First-principles data

Compound; Space group; System; Functional; Remark; Result; measured
Sr2PdLiN; P4/mmm, tetragonal; -; HSE06; doubtful; calculated energy gap 0.24 eV; -
ZrTi2N3; P4/nmm; -; PBEsol; -; E_form -1.86 eV per atom; -
Mg2CdZnS4; Cm, monoclinic; -; BLYP+D3; -; electron band mass 0.21 m0; -
Mg2ScPd2; C2/m; -; PBEsol; -; DOS near EF (about ±0.2 eV) 0.483 states/eV per atom; -
2H-silver; -; -; PET-OMAD-S (machine-learned potential); -; "arithmetic mean of the Voigt and Reuss shear moduli 40.87 GPa; isotropic Young's modulus in the Voigt–Reuss–Hill (VRH) scheme 109.6 GPa; second-order elastic constant C11 173.9 GPa; second-order elastic constant C12 89.48 GPa; second-order elastic constant C13 80.69 GPa; second-order elastic constant C33 183.2 GPa"; Ag (Fm-3m): shear modulus = 27 GPa, Young's modulus = 78 GPa
CdAl4As4S; R3m, rhombohedral; ε_biax = -1% in the (10-10) plane; PBEsol; -; strain along the (10-10) plane normal 0.763 %; -
Ti3Pd5; P4/mmm, tetragonal; (110) biaxial strain, ε∥ = +1.6%, ε⊥ = 0; HSE06; -; calculated energy gap 0.00 eV; -
CaPtBr6; R-3, rhombohedral; -; r²SCAN; -; "calculated density 5.074 g cm⁻³; mean nearest-neighbor separation 2.548 angstrom; a-axis lattice constant 6.630 angstrom; c 18.43 angstrom; mean distance between the calcium site and the 6 closest atoms 2.949 angstrom"; -
Ag2CdSiS2Se2; Fmm2; -; HSE06; -; calculated energy gap 1.56 eV; -
CaGeTe2; R-3m, rhombohedral; -; TASK; -; orientationally averaged effective hole mass (harmonic average) 0.584 m0; -
Ca3NF3; P21/m, monoclinic; -; HSE06; without LO-TO splitting; maximum zone-center phonon frequency (no LO-TO splitting) 511 cm^-1; -
CaPtSiGe2; I4mm, tetragonal; ε_biax = +1.2% in the (110) plane; HISS; -; volume 19.0 A^3/atom; -
Sc3RuAg2; P4/mmm; +2% uniaxial strain along [001], other dimensions held; HSEsol; -; lowest zone-centre optic mode frequency (negative when imaginary) 76.82 cm^-1; -
Ca2CdZn3Te6; P3m1; -; r2SCAN+D4; -; electron band mass 0.16 m0; -
CdMg4S4Se; I-4m2, tetragonal; -; SCAN+rVV10; -; electron band mass 0.26 m0; -
Au2MnGeS4; I-4, tetragonal; -; r²SCAN; -; E_form -0.36 eV per atom; -